Calculated properties

ScWB4 (space group Immm, orthorhombic) by r2SCAN -> ρλ product along the least favorable axis 13.6 ×10⁻¹⁶ Ω m²
Fe3Rh2 (space group P4/mmm, tetragonal) by r2SCAN -> ρλ product along the least favorable axis 21.2 ×10⁻¹⁶ Ω m², transport spin polarisation 78 %